compound	space group	case	method	remark	result
OH/H-terminated AlN(10-10) (one OH on each surface Al, one H on each surface N)	-	band of the bend of OH bonded to Al and Hf (the higher in wavenumber of 2 such; one mode per cell) at the reacting site after the step O-H* + HfCl4 → O-HfCl3* + HCl, simulation cell of 0.9 nm²	HSE06-D3(BJ)	the product may have lower forms	harmonic vibrational wavenumber ν̃ 1087 cm⁻¹
a-SnO2	-	reaction Sn-O + NH3 → Sn-NH2 + H-O of one molecule with one Sn-O bond, transition state at one 2.01 Å bond chosen for its low TS energy, attacked Sn coordinated by 6 O, leaving O by 3 Sn at 132° and 138° to that bond	r2SCAN+rVV10	a learned potential made the glass; other bonds change too; the attacked bond doesn't fully break	Bader charge on Sn at the site of attack 2.59 e; Bader charge on the leaving O atom -1.28 e; Bader charge of the molecule-derived N -1.39 e; q_Bader(transferred H) 0.61 e
Cl on O's site in amorphous In-Ga-Zn oxide (In:Ga:Zn = 1:4:1)	-	at an O site originally bonded to Ga at 1.82 Å, Zn at 1.96 Å, In at 2.08 Å	DD-PBE0	a learned potential made the glass; not checked against measurements; one site in one model	Fermi level, counted upwards from the conduction band minimum, at which the ion takes two electrons and parts into a neutral O vacancy and a distant ion (charge +1) -0.27 eV
silicon nitride wet-etch step in which H2O cleaves the Si-N bond of the model cluster SiF3-N(SiH3)2 in aqueous solution	-	associative route in pure H₂O, 2 explicit waters in addition to the reactants	ωB97M-V/SMD//B3LYP-D4	this method missed its lab check	electronic energy of the adduct (third intermediate) referenced to the infinitely separated reactants -51.6 kJ/mol; E(TS4) − E(separated reactants), 2 H transfers -21.5 kJ/mol; ΔE_elec of adduct IM4 relative to the isolated reactants -58.4 kJ/mol; TS5 electronic energy for the Si–N scission step referenced to the reactants at infinite separation -50.7 kJ/mol; ΔE_elec of the product complex vs. separated reactants -86.7 kJ/mol
MgZnO2, Pmc2₁ phase, with 12.5% of Zn replaced by Nb (2.6 × 10^21 cm^-3)	-	ordered alloy, periodic neutral dopants, undoped r2SCAN lattice, site symmetry m, no SOC	TASK on r2SCAN geometries	not checked against measurements; the host is distorted throughout the cell; another form is close in energy, and other methods may prefer it	ΔE_VBM (doped − undoped, lowest sublevel, maj. spin) -0.512 eV; spectral weight, lowest split VBM level (majority spin) 14 %; energy shift on doping of the second-lowest component of the split valence band maximum in the majority-spin channel -0.122 eV; spectral weight of the 2nd-lowest sublevel of the split VB edge for majority spin 49 %
unmodified ZrO2(001) in the monoclinic phase	-	ordered monolayer of the amine C10H6F17N (R-NH2 → RNH2*, R = 1H,1H,2H,2H-perfluorodecyl), packing density 1.86 molecules/nm², 1 per supercell	rev-vdW-DF2	not checked against measurements; the surface may rebuild to a lower form	energy change per molecule on reaction of the gas with the uncoated surface (negative if energy is released) -2.01 eV; ΔE_rxn per unit area (vs uncoated surface + gas, negative if exothermic) -3.7 eV/nm²
amorphous InGaZnO4 (cooled at 270 K/ps)	-	In atom (bonded to 5 O; to 6 O without the defect; 2.60 Å from the defect) at an O vacancy with one H 4.6 Å away (charge +1; as H on metal; the missing O was bonded to 1 In and 3 Zn; the metals nearest to the vacant site are Zn at 1.9 Å, Zn at 2.3 Å, In at 2.6 Å, Zn at 2.9 Å and Ga at 3.2 Å)	LAK on r2SCAN geometries	such values missed their lab check, which had only other elements; a learned potential made the glass; includes a lasting rearrangement of the glass	nuclear quadrupole interaction constant C_Q(¹¹⁵In) 203 MHz
complex of W(CH3)5Cl with Al(CH3)Cl2 formed when W(CH3)6 and AlCl3 exchange ligands in the gas phase	-	spin singlet	PW6B95-D3(BJ)//ωB97X-D3(BJ)	not checked against measurements	298 K enthalpy referenced to the isolated reactants -120.9 kJ/mol
AlOs	Pm-3m	lithium diffusion via vacancies, substitutional on the Al site, paired with an Al vacancy, chemical potentials limited by the elemental phases or spontaneous vacancy formation, competing compounds neglected	r2SCAN meta-GGA	this method missed its lab check; a lower, disordered structure isn't counted; a lower path may be missing; diffusion in real samples may be far faster	diffusion activation energy at the equilibrium vacancy concentration under Os-rich conditions 5.31 eV; diffusion activation energy at the equilibrium vacancy concentration under Al-rich conditions 6.20 eV
β-Ga2O3	C2/m	N on O's site next to Zr on Ga's site, in its lowest form at each charge	DD-r2SCAN	the pair may not be bound; not checked against measurements	(2+/+) CTL above the VBM 1.78 eV; dε(+2/+1)/dP, referenced to the VBM -3 meV/GPa; shift per unit pressure of the (+2/+1) trap depth measured from the conduction band edge, E_C − E_T 48 meV/GPa
surface reaction H2(ad) → 2 H(ad) on Ru(0001) with coadsorbed CH2CHCH2 (2.9 nm⁻²)	-	A = 1.02 nm²	RPBE//rev-vdW-DF2	-	energy barrier for the surface reaction from the adsorbed initial state 0.07 eV; reverse E_a relative to isolated adsorbed products 0.63 eV; apparent activation barrier, referenced to the gas-phase reactant -0.04 eV; ΔE_a,app (covered − clean), with gas-phase reference states 0.21 eV
gaseous SiHMe(OEt)	-	name: ethoxohydrido(methyl)silicon	G0W0@ωB97X-D3(BJ)//ωB97X-D3(BJ)	not checked against measurements	binding energy of occupied level 13, counted from the highest, with levels of like energy grouped 15.3 eV; binding energy of occupied level 14, counted from the highest, with levels of like energy grouped 16.3 eV; binding energy of occupied level 15, counted from the highest, with levels of like energy grouped 17.7 eV; binding energy of occupied level 16, counted from the highest, with levels of like energy grouped 20.6 eV; binding energy of occupied level 17, counted from the highest, with levels of like energy grouped 22.6 eV; binding energy of occupied level 18, counted from the highest, with levels of like energy grouped 24.3 eV
zinc-blende GaAs	F-43m	Au on Ga's site, charge 0, spin 1, about C3v symmetry, nucleus: As with 4 Ga at 2.45 to 2.47 Å, 6.19 Å from the atom with the most spin, mean of 6 alike	DD-PBE0 on HSE06 geometries	the ground state is unsure; sensitive to the k-mesh; rough, as it's sensitive to the k-mesh; the sign means little, as η is near 1	⁷⁵As NQCC 8.62 MHz
wurtzite gallium nitride	P6_3mc	calcium–scandium complex (Ca_Ga–Sc_Ga), charge +1, spin 1, about Cs symmetry, nucleus: Ca with 5 N at 2.20 to 2.92 Å, part of the defect, 2.25 Å from the atom with the most spin	HSE06 hybrid DFT	the isotropic part lacks core polarization	smallest-magnitude principal value of the ⁴³Ca hyperfine tensor -12.8 MHz; ⁴³Ca hyperfine tensor eigenvalue of intermediate absolute value -18.9 MHz; ⁴³Ca principal hyperfine constant A_3 (largest in magnitude) -25.0 MHz
a-SiO2 terminated by OSi(CH3)3 (2.1 nm⁻²) and OH (2.1 nm⁻²)	-	O atom (in C4H13HfO4; bonded to H, C and Hf) of reacted Hf(OMe)4 (turned into C4H13HfO4 (with H from the slab, on O)), adsorbate coverage of 0.69 per nm²	HSE06 ΔSCF on r2SCAN+rVV10 geometries	not checked against measurements; one small patch, and a learned potential made the glass; the surface is metastable, as it has a lower form; other products may be lower	binding-energy shift ΔE_b of the O 1s photoemission peak, with O attached to C and Hf in gaseous hafnium(IV) methoxide as the reference 1.59 eV
P63mc 4H-SiC with 2.78% O occupancy of the C sublattice (1.3×10²¹ cm⁻³)	-	periodic array of neutral dopants, site beside 4 Si (quasi-cubic), at the undoped r2SCAN lattice, third-lowest competing form, site symmetry 3m	r2SCAN meta-GGA	not checked against measurements	energy relative to the preferred form with site symmetry m 0.28 eV; average distance from O to its nearest neighbors 2.001 Å; shortest bond length around O 1.908 Å; maximum nearest-neighbor (NN) distance d_max of O 2.032 Å; O off-center displacement 0.07 Å
an O vacancy with added S near the interface of orthorhombic Hf0.5Zr0.5O2(100) on amorphous SiO2	-	0.3 Å into the orthorhombic Hf0.5Zr0.5O2 from interface 1	HSE06 hybrid DFT	one site in one model; this method missed its lab check	33S isotropic hyperfine interaction at the main spin-bearing atom, charge state +3 18.6 MHz
gas-phase ion-pair formation e⁻ + PCl2(hmds) → PCl(hmds)⁺ + Cl⁻ + e⁻	-	hmds: bis(trimethylsilyl)amido	r2SCAN-D4//ωB97X-D3(BJ)	not checked against measurements	0 K thermochemical limit for the reaction 6.21 eV
HCO on the (111) surface of iridium precovered with 2.9 PF3 species per nm²	-	A = 1.03 nm²	r2SCAN+rVV10//rev-vdW-DF2	the same calculation in rev-vdW-DF2 missed its lab check on clean surfaces	ΔE_f (vs. CH4(g), H2O(g), H2(g)) 1.22 eV; change in adsorption energy relative to the clean surface (positive = weaker binding) 0.03 eV
a-Si3N4 surface model with 4.3 NH2 sites and 4.3 NH sites per nm²	-	etch step (*N)2(*NH)Si(NH2) + HF(g) + HF(g) → (*N)2(*NH)SiF + HF(g) + NH3(g) (HF replacing NH2, with a second HF as the proton's relay), Si site with initial Si-N bond lengths of 1.71, 1.71, 1.81 and 1.85 Å, cleavage of the 1.71 Å bond, 1.16 nm² surface cell	HSE06-D3(BJ)//r2SCAN+rVV10	its edge-sharing tetrahedra may be unusually reactive; one patch of a glass that a learned potential made; one site of one small amorphous model; the surface is metastable, as it has a lower form	calculated HOMO–LUMO gap of the thin slab after the step (including surface states, any gaseous product removed) 4.54 eV; highest occupied energy level of the slab relative to vacuum after the reaction step and removal of any gaseous product -5.39 eV; vacuum-referenced energy of the slab's lowest unoccupied state after reaction and desorption of any volatile product -0.85 eV
gas-phase dissociation Co(EtCp)F⁺ → Co(EtCp)⁺ + F	-	-	ωB97M-V//ωB97X-D3(BJ)	not checked against measurements; a ground state's spin is unsure; spin-contaminated	dissociation energy at 0 K 3.79 eV
interstitial hydrogen in amorphous tin zinc oxide (Sn:Zn = 1:2)	-	-	HISS	a learned potential made the glass; not checked against measurements	site-to-site standard deviation of the minimum single-hop proton migration barrier to another O, q = +1 0.39 eV
Ni diffusion in bulk Rh	-	-	r2SCAN meta-GGA	this method missed its lab check	E_m(Ni_Rh–V_Rh) 1.63 eV
amorphous Al2O3 on amorphous InGaZnO4	-	In atom (bonded to 4 O at 2.11 to 2.19 Å and 1 S at 2.57 Å; bonded to the added S; 0.8 Å into the amorphous Al2O3 from the interface) at an O vacancy with added S (charge +2; 1.6 Å into the amorphous InGaZnO4 from the interface) in a stack	HSE06 ΔSCF	atoms' shifts narrowly missed their lab check; one small model of the interface	XPS binding-energy shift of In 3d from the same atom's defect-free value 0.58 eV
antiparallel bilayer of H-WTe2 in AbA CbC stacking	-	stacking order: bottom → top, anions: uppercase	rev-vdW-DF2	not checked against measurements	interlayer shear mode frequency in the rigid-layer approximation 7.9 cm⁻¹; rigid-layer breathing mode frequency 19.6 cm⁻¹
cubic scandium oxide	-	aluminum–vacancy complex (Al_Sc–V_Sc), charge 0, C1 symmetry, atom: the defect's Al, with 5 O as neighbours	r2SCAN meta-GGA	-	on-site force constant along the stiffest axis (all other atoms fixed) 22.6 eV/Å²; self-force constant along the middle principal axis with the rest of the lattice frozen 20.0 eV/Å²; on-site force constant along the softest direction (all other atoms fixed) 12.2 eV/Å²
V_O near the interface of nitrided SiO2 on Si(001)	-	site in the amorphous SiO2 film, 1.1 Å off interface 1, CN = 2 (Si)	HISS	one site in one model; one charge is only metastable; the same calculation in HSE06 missed its lab check	thermodynamic transition level ε(+2/+1) relative to the Si valence band maximum -0.10 eV; thermodynamic transition level ε(+2/0) relative to the Si valence band maximum -1.18 eV; thermodynamic transition level ε(+1/0) relative to the Si valence band maximum -2.26 eV
isolated Rh adatom on Pd(111) at an A step (square microfacet)	-	-	RPBE	the same calculation in r2SCAN+rVV10 missed its lab check on metal adatoms; the adatom is metastable, as it's lower once it enters or rearranges the surface; the slab's magnetism may be an artefact	adsorption energy at the step foot, relative to the free atom (negative = bound) -3.950 eV
stibnite Sb2S3	Pnma	interstitial Cu, with the pure elements as reservoirs	rev-vdW-DF2 with HSE06 band edges	a lower state may be missing; not checked against measurements	defect formation energy E^f for a mid-gap Fermi level 0.16 eV; ground-state defect charge for E_F − E_V = E_g/2 1 e
Pd2Si	P-62m	Fe2P-type structure, in shear on (01-10) along [0001], other stresses relaxed	r2SCAN meta-GGA	past the first instability in r2SCAN	true shear stress at a shear strain of 18.4% 10.5 GPa; true shear stress at a shear strain of 19.2% 7.93 GPa; true shear stress at a shear strain of 21% 4.62 GPa
α-Al2O3 (0001) (hydroxylated, bridging OH: 15.3 nm⁻²)	-	C atom (in a molecule with no bond to the surface; bonded to H, C and 2 Co) of intact adsorbed dicobalt hexacarbonyl tert-butylacetylene, adsorbate coverage of 0.73 per nm²	HSE06 ΔSCF on r2SCAN+rVV10 geometries	its lab check passed, but had no case like this	C 1s core ionization energy (relative to the vacuum level of the surface with no adsorbate, calibrated using one experimental peak) 288.94 eV
yttrium oxide (Y2O3)	Ia-3	cubic bixbyite, relaxed uniaxial tension in the [110] direction	r2SCAN meta-GGA	-	transverse strain ε_⊥ orthogonal to [001] and the load under an applied tensile strain of 1% -0.2 %; transverse strain ε_⊥ orthogonal to [001] and the load under an applied tensile strain of 2.5% -0.5 %; transverse strain ε_⊥ orthogonal to [001] and the load under an applied tensile strain of 5% -0.9 %; transverse strain ε_⊥ orthogonal to [001] and the load under an applied tensile strain of 7.5% -1.3 %; transverse strain ε_⊥ orthogonal to [001] and the load under an applied tensile strain of 10% -1.6 %; transverse strain ε_⊥ orthogonal to [001] and the load under an applied tensile strain of 12.5% -2.0 %